Calculated properties

At the r2SCAN level, CaIn2S3O (Cm) (on the lattice of CaBi2S3O) (remark: without LO-TO splitting) shows an ω_max(Γ) of 410 cm-1.

At the r2SCAN level, Mg2ZrN2 (P-3m1) shows a volume of 13.7 Å³ per atom.

According to PBEsol+SOC, MnFe2Ge (Fm-3m) has an electronic density of states near the Fermi level (within about 0.2 eV) of 1.017 states/eV per atom, a maximum local spin moment of 2.527 Bohr magnetons and a maximum absolute m_orb over all atomic sites of 0.019 Bohr magnetons.

According to PET-MAD-S 1.6 (machine-learned potential), CaAlF6 (Fm-3m) (-0.75% uniaxial strain along [111]) (remark: without LO-TO splitting) has an ω_max(Γ) of 604 cm-1.